DFT results

HSE06 predicts that Al2ScIn3N6 (C2) has a calculated direct band gap of 3.163 eV.